CuGaBr4 (space group I-4) / r2SCAN meta-GGA / minimum optical phonon frequency ω$_{min}$ at the Γ point (imaginary modes negative) 43.38 1/cm / mean phonon thermal conductivity κ$_{ph}$ at a temperature of 300 K 0.548 W/mK / basal-plane (⊥ c) lattice thermal conductivity at T = 300 K 0.432 W/mK / c-axis component of the lattice thermal conductivity tensor at 300 K 0.781 W/mK / direction-averaged lattice contribution to the thermal conductivity at 300 K with every element isotopically pure 0.549 W/mK
PbSi$_{2}$CGe$_{2}$ (space group No. 44), at the lattice parameters of SnSi$_{2}$CGe$_{2}$ / DFT (PBEsol) / minimum optical phonon frequency ω$_{min}$ at the Γ point (imaginary modes negative) 35.36 1/cm
Na$_{2}$KPdCl$_{5}$F (space group No. 8) / SevenNet-l3i5 (machine-learned potential) / minimum optical phonon frequency ω$_{min}$ at the Γ point (imaginary modes negative) -40.75 1/cm
HgZn$_{7}$S$_{8}$ (space group No. 156) / PET-MAD-S 1.6 (machine-learned potential) / minimum optical phonon frequency ω$_{min}$ at the Γ point (imaginary modes negative) 20.59 1/cm / mean phonon thermal conductivity κ$_{ph}$ at a temperature of 300 K 4.110 W/mK / basal-plane (⊥ c) lattice thermal conductivity at T = 300 K 5.390 W/mK / c-axis component of the lattice thermal conductivity tensor at 300 K 1.549 W/mK / direction-averaged lattice contribution to the thermal conductivity at 300 K with every element isotopically pure 4.338 W/mK